[In(C6H5N3)(H2O)5]³⁺ complex in water, octahedral, singlet, ligand bound by 1 ring N, protonated at ring N; ligand, in any protonation state: benzotriazole by ωB97M-V/SMD//B3LYP-D4 with no outer waters => Wiberg bond order of the In–N(ring) bond 0.41, lowest Wiberg index between indium and an aqua ligand 0.31, max. WBI(In–OH2) 0.32
[In(C2H4N4)(H2O)5]³⁺ complex in water, octahedral, singlet, ligand bound by 1 ring N, protonated at ring N; ligand, in any protonation state: 3-amino-1,2,4-triazole by ωB97M-V/SMD//B3LYP-D4 with no outer waters => Wiberg bond order of the In–N(ring) bond 0.45, lowest Wiberg index between indium and an aqua ligand 0.31, max. WBI(In–OH2) 0.32
[In(CH3N5)(OH)2(H2O)3]+ (solvent: water), distorted octahedral, singlet, ligand bound by 1 ring N, protonated at ring N; ligand, in any protonation state: 5-aminotetrazolate by ωB97M-V/SMD//B3LYP-D4 with no outer waters => Wiberg bond order of the In–N(ring) bond 0.35, smallest In–O(hydroxide) Wiberg bond index (WBI) 0.51, largest In–O(hydroxo) Wiberg bond index 0.58, lowest Wiberg index between indium and an aqua ligand 0.24, max. WBI(In–OH2) 0.25